{"formula": "rhombohedral TlAlSSe", "sg": "No. 160", "case": "neutral selenium-on-sulfur antisite defect, 28-atom simulation cell", "xc": "DFT (PBEsol)", "mean outward displacement of first-shell atoms from the defect site [angstrom]": 0.053, "largest atomic shift in the host crystal [angstrom]": 0.113}
{"formula": "tetragonal WSi₂", "case": "neutral tungsten monovacancy, 27-atom simulation cell", "xc": "DFT (PBEsol)", "mean outward displacement of first-shell atoms from the defect site [angstrom]": -0.031, "largest atomic shift in the host crystal [angstrom]": 0.044}